Simulation summary

[HSE06-D3(BJ)//r²SCAN+rVV10] clean GaN(0001)-(2×2) with Ga adatoms, neutral In atom on Ga's site, periodic surface cell, 1.05 nm² (remark: r2SCAN+rVV10 missed its lab check): segregation energy from the fifth atomic layer to an adatom's place (negative if favourable) = -1.31 eV, segregation energy from the fifth atomic layer to the top atomic layer (a site that bears an adatom) (negative if favourable) = -0.77 eV, segregation energy from the fifth atomic layer to the top atomic layer (a threefold site) (negative if favourable) = -0.47 eV, ΔE_seg from the 5th to the 3rd atomic layer (negative favours segregation) = 0.02 eV
[rev-vdW-DF2//r²SCAN+rVV10] clean GaN(0001)-(2×2) with Ga adatoms, neutral Zn atom on Ga's site, periodic surface cell, 1.05 nm² (remark: r2SCAN+rVV10 missed its lab check; the polar slab has an unscreened field): segregation energy from the fifth atomic layer to an adatom's place (negative if favourable) = -0.58 eV, segregation energy from the fifth atomic layer to the top atomic layer (a site that bears an adatom) (negative if favourable) = -0.59 eV, segregation energy from the fifth atomic layer to the top atomic layer (a threefold site) (negative if favourable) = -0.70 eV, ΔE_seg from the 5th to the 3rd atomic layer (negative favours segregation) = -0.24 eV